Calculated properties

According to r²SCAN+rVV10, BaSe2 (space group I4/mmm, No. 139) has an effective mass of conduction electrons within the a–b plane of 1.1 m0 and an effective electron mass in the c direction of 0.73 m0.
At the r²SCAN+rVV10 level, C13H12AgN3S2 (space group P-1, No. 2) shows an effective electron mass at 9° to the b* axis of 1.5 m0 and an electron effective mass in a direction tilted 9 degrees from the a axis of 4.9 m0.
At the r²SCAN+U level, Ag2VF6 (space group P21/c) shows an electron effective mass me* at 2° from the (001) normal of 10 m0 and an electron effective mass in a direction tilted 2 degrees from the a axis of 21 m0.
According to r²SCAN+rVV10, Bi2F7 (space group P21/m, No. 11) has a conduction-band effective mass along b of 3.0 m0, an electron m* at 31° relative to [10−1] of 7.8 m0 and an electron m* at 14° relative to [101] of 9.6 m0.
At the r²SCAN+U level, AcCrO4 (space group I41/amd, No. 141) shows an effective electron mass in the c direction of 1.1 m0.
At the r2SCAN level, AgP3O9 (space group C2221, No. 20) shows an effective electron mass in the c direction of 3.5 m0, a conduction-band effective mass along b of 4.5 m0 and a me*[100] of 5.6 m0.
According to r²SCAN+rVV10, LaCuTe2 (space group P-421m, No. 113) has an effective mass of conduction electrons within the a–b plane of 0.53 m0 and an effective electron mass in the c direction of 0.32 m0.
At the r²SCAN+rVV10 level, HfNAt (space group Pmmn, No. 59) shows a conduction-band effective mass along b of 0.28 m0 and a me*[100] of 0.29 m0.
At the r2SCAN level, NaBeGaCl4 (space group P21/m, No. 11) shows a conduction-band effective mass along b of 0.99 m0, an electron mass 8° off the c-axis of 1.5 m0 and an effective electron mass at 8° to the a* axis of 1.9 m0.
According to r²SCAN+U, CoFeO(PO4) (space group Pnma, No. 62) has a conduction-band effective mass along b of 11 m0.
According to r²SCAN+rVV10, K2SrCd2Se4 (space group C2/m) has a conduction-band effective mass along b of 0.22 m0, an electron effective mass in a direction tilted 17 degrees from the a axis of 0.26 m0 and an electron effective mass me* at 17° from the (001) normal of 0.29 m0.
According to r2SCAN, Ba3Al2F12 (space group Pnnm) has a conduction-band effective mass along b of 0.50 m0, a me*[100] of 0.50 m0 and an effective electron mass in the c direction of 0.51 m0.
According to r2SCAN, Ag2GeS3 (space group Cc) has an effective electron mass in the c direction of 0.15 m0, a conduction-band effective mass along b of 0.19 m0 and an effective mass of electrons normal to the (100) plane of 0.22 m0.
According to r²SCAN+U, BiFeO4 (space group Cmmm) has a me*[100] of 0.22 m0, an effective electron mass in the c direction of 0.29 m0 and a conduction-band effective mass along b of 0.52 m0.
At the r²SCAN+rVV10 level, MgAl2Te4 (space group P-42m, No. 111) shows an effective mass of conduction electrons within the a–b plane of 0.42 m0 and an effective electron mass in the c direction of 0.33 m0.
At the r2SCAN level, K3Ca2RuO6 (space group C2/m, No. 12) shows a me*[100] of 3.9 m0.